HSE06-D3(BJ)//r²SCAN+rVV10 predicts that bis(tert-butylimido)bis(dimethylamido)molybdenum adsorbed on a full inhibitor layer of aniline (bound by aniline + OH* → C6H6N* + H2O; 4.5 per nm²) on amorphous Al<sub>2</sub>O<sub>3</sub> with 7.2×10¹⁴ OH/cm² (1.11 nm² cell) (remark: not checked against measurements; crowded by its periodic images; one patch of a glass that a learned potential made; the slab has a lower form) has an E<sub>ads</sub> of the molecule (negative = bound) of -0.88 eV. CCSD(T)//ωB97X-D3(BJ) gives gaseous WCpH (name: (cyclopentadienyl)hydridotungsten) (remark: not checked against measurements) a first vertical ionization energy of 6.55 eV, an adiabatic ionization energy (AIE) of 6.36 eV, a vertical electron affinity (VEA) of 0.91 eV, an adiabatic electron affinity EA_ad of 0.97 eV and an anion vertical detachment energy of 0.94 eV. harmonic transition-state theory on optB88-vdW//rev-vdW-DF2 gives the reaction HCl* → Cl* + H* on Ni/Si-terminated NiSi(111) precovered with 3.5 Cl per nm² (1.16 nm² cell) (remark: the same calculation in rev-vdW-DF2 missed its lab check on clean surfaces' barriers; the layer rearranges into a higher form than its reference, and a lower one may exist) a log10 of the backward rate constant in site⁻¹ s⁻¹ at 300 °C and unit coverages of 3.1. r²SCAN-D4//ωB97X-D3(BJ) predicts that gaseous GaMe(CF3) (name: methyl(trifluoromethyl)gallium) (remark: not checked against measurements) has a first vertical ionization energy of 8.15 eV, an adiabatic ionization energy (AIE) of 7.05 eV, a vertical electron affinity (VEA) of 1.21 eV, an adiabatic electron affinity EA_ad of 1.75 eV and an anion vertical detachment energy of 2.12 eV. B2GP-PLYP-D3(BJ)//ωB97X-D3(BJ) predicts that the gas-phase dissociative ionization e⁻ + Ga(OiPr)2 → Ga(OiPr)⁺ + OiPr + 2 e⁻ (remark: not checked against measurements) has a 0 K thermochemical threshold energy of 10.55 eV. RPBE//PBE0-D3(BJ) gives the gas-phase reaction Al(dmap)Cl2 → Al(CH3)Cl2 + CH3N(CH3)CH2CHO (dmap: 1-dimethylamino-2-propoxide) (remark: the same calculation in ωB97M-V missed its lab check on main-group barriers) an activation enthalpy at 298 K (one step) of 259.0 kJ mol⁻¹. r²SCAN gives the [001] symmetric tilt Σ25(430) grain boundary in fcc-Au (remark: may depend on the cell's size) a r<sub>max</sub> of interstitial sites (site centre to nearest nucleus) of 2.32 Å. r²SCAN+rVV10 gives the etch step (*Si)2CCl2 + HCl(g) → (*Si)CHCl2 + *SiCl (HCl breaking the C-Si back bond; once the site has reacted with 1 Cl2; C in place of the reacting Si atom) on dimerized Si(100)-(2×1) with one terminal Si-Cl bond per dimer atom (1.18 nm² cell) (remark: includes the strain of a crowded layer) a C-H distance at the transition state (a bond that the reaction forms) of 1.47 Å, a Si-Cl distance at the transition state (a bond that the reaction forms) of 2.78 Å, a hydrogen–chlorine separation in the transition state for the bond that breaks of 1.58 Å, a carbon–silicon separation in the transition state for the bond that breaks of 2.56 Å and a transition-state imaginary frequency ν‡ (lower limit) of 1122 1/cm. r²SCAN+rVV10 gives an MFM capacitor at V = 0 (film: Pca21 Hf<sub>0.5</sub>Zr<sub>0.5</sub>O<sub>2</sub> (001), both electrodes: Rh (110)) (8 cation planes thick, ordered alloy, fcc Rh strained to fit the film, abrupt single-domain model, polarization counted from cubic fluorite, polarized from bottom to top, with one O vacancy in the outermost layer at the bottom interface, one per 79 Å², neutral cell, planes counted from the interface that the polarization points away from) (remark: not checked against measurements) an average Bader charge of the cations in cation plane 1 of 2.55 e, an average Bader charge of the cations in cation plane 2 of 2.67 e, an average Bader charge of the cations in cation plane 3 of 2.67 e, an average Bader charge of the cations in cation plane 4 of 2.67 e, an average Bader charge of the cations in cation plane 5 of 2.67 e and an average Bader charge of the cations in cation plane 6 of 2.67 e. r²SCAN molecular dynamics gives a PKA on the As sublattice of GaAs (#216) (bonded to 4 Ga, 144-atom cell at 0 K, kicked about 3° off [-1-1-1], 3° from pointing at a bonded neighbour, on a line that passes 0.1 Å from the Ga atom 2.5 Å ahead) (remark: not checked against measurements; from the kinematics of one head-on collision with a free atom) a lowest Xe ion impact energy that can deliver the threshold recoil for any residual damage of 11.2 eV and a threshold electron energy for any lasting knock-on damage of 279 keV. rev-vdW-DF2//r²SCAN+rVV10 predicts that the reaction Ru(tmm)(CO)3 → Ru(tmm)(CO)2* + CO (Ru(tmm)(CO)3 = tricarbonyl(trimethylenemethane)ruthenium) on 4H-SiC(0001), with one OH on each top Si atom (0.98 nm² cell) (remark: r2SCAN+rVV10 missed its lab check on barriers; a higher saddle may lie on the way; on the hexagonally stacked one of this polytype's two terraces) has an activation energy from the adsorbed state of 1.88 eV and a transition-state energy referenced to the reactants at infinite separation of 1.49 eV. HSE06 on r²SCAN+rVV10 geometries gives polar o-phase Hf<sub>0.5</sub>Zr<sub>0.5</sub>O<sub>2</sub> (Pca2_1) doped with Y on 6.25% of cation sites, with 1.56% of the O sites vacant for charge compensation and a further 3.12% vacant uncompensated (stress-free, one quasi-random Hf15Zr15Y2O61 cell, lowest unconstrained path found for polarization reversal in 32 formula units) (remark: the saddle is unconfirmed) a calculated electronic band gap (at the transition state) of 2.09 eV.